First-principles data

crystal & case & functional & remark & result \\
\hline
N$_2$O on clean W(110) & coverage 0.88 × 10¹⁴ cm⁻², molecular state & r²SCAN+rVV10 & at best metastable, as a reacted form is lower in r2SCAN+rVV10 & adsorbate net charge from Bader analysis -1.84 e; adsorption-induced work function change 0.16 eV \\
AlEt3 adsorbed on amorphous SiO2 with 4.1 OH per nm² & coverage 0.69 per nm², intact & r²SCAN+rVV10 & one small patch, and a learned potential made the glass; the surface is metastable, as it has a lower form; at best metastable, as a reacted form is lower in r2SCAN+rVV10 & adsorbate net charge from Bader analysis 0.06 e; shift in the local vacuum level above the surface upon adsorption 0.03 eV \\